Formula, Symmetry, Theory, Shear elastic modulus [GPa], Modulus of elasticity in tension [GPa]
Sc2Ni2In, Cmmm, r2SCAN meta-GGA, 40, 105